DFT results

compound; case; method; remark; ¹⁷O quadrupole coupling C_Q (eQV_zz/h) [MHz]
amorphous phase of In-Ga-Zn-O with 1:3:2 cation stoichiometry; O atom (bonded to 1 In and 2 Ga at 1.84 to 2.09 Å), no defects, quench #4; LAK on r2SCAN geometries; "such values missed their lab check; a learned potential made the glass"; 5.09
low-density non-crystalline InGaZnO₄ (mass density 5.53 g/cm³); "O atom (bonded to 1 In, 1 Ga and 1 Zn; 3.21 Å from the defect) at interstitial H (charge +1; as a hydroxyl; nearest metals Zn at 2.4 Å, Ga at 2.6 Å, Ga at 2.6 Å, In at 3.1 Å and Zn at 3.2 Å)"; HSE06 on r2SCAN geometries; "such values missed their lab check; a learned potential made the glass"; 6.13